Q: What does r²SCAN+rVV10 give for a vacuum-separated HfO2 (001) slab containing 6 cation planes and constructed from the non-centrosymmetric orthorhombic structure (space group Pca2_1) (polar axis c, with 1 × (O²⁻ added on the positive face and O²⁻ taken off on the negative face) per 26 Å² cell, faces named by its polarization as cut) (remark: not checked against measurements; the film left that phase as it relaxed, and what it became depends on the search)?
A: The change from the bulk in the spacing between cation layers 1 and 2 (counted from the polarization's positive face) is 4.6 %, the change from the bulk in the spacing between cation layers 2 and 3 (counted from the polarization's positive face) is 4.1 %, the change from the bulk in the spacing between cation layers 3 and 4 (counted from the polarization's positive face) is 3.8 %, the change from the bulk in the spacing between cation layers 4 and 5 (counted from the polarization's positive face) is 4.1 % and the change from the bulk in the spacing between cation layers 5 and 6 (counted from the polarization's positive face) is 4.6 %.

Task: estimate the r²SCAN+rVV10 result for a free-standing (-111) film of 5 cation layers cut from monoclinic (P21/c) ZrO2 (with 4 HF taken up on each face per 44 Å² cell) (remark: not checked against measurements).
Answer: change from the bulk in the spacing between cation layers 1 and 2 (counted from the surface, mean of both faces) 0.9 % and change from the bulk in the spacing between cation layers 2 and 3 (counted from the surface, mean of both faces) 0.5 %

Task: estimate the r²SCAN+rVV10 result for an m-Hf0.5Zr0.5O2 (-111) slab in vacuum (P21/c, 8 cation layers) (plane-by-plane Hf/Zr ordering, uncovered surfaces) (remark: this method missed its lab check).
Answer: change from the bulk in the spacing between cation layers 1 and 2 (counted from the face with the higher vacuum level) 0.4 %, change from the bulk in the spacing between cation layers 2 and 3 (counted from the face with the higher vacuum level) 0.1 %, change from the bulk in the spacing between cation layers 3 and 4 (counted from the face with the higher vacuum level) 0.1 %, change from the bulk in the spacing between cation layers 4 and 5 (counted from the face with the higher vacuum level) 0.1 %, change from the bulk in the spacing between cation layers 5 and 6 (counted from the face with the higher vacuum level) 0.1 % and change from the bulk in the spacing between cation layers 6 and 7 (counted from the face with the higher vacuum level) 0.1 %